## Co2Pt5Ni3 in #12
PET-OMat-S (machine-learned potential) results
formation energy: -0.10 eV/atom

## Cu2HgSiSe2Te2 in Fmm2, In substituting for Hg, 1 in 4
MS-PBEl results
remark: doubtful: it includes the strain energy of another functional's geometry
substitution energy: 0.15 eV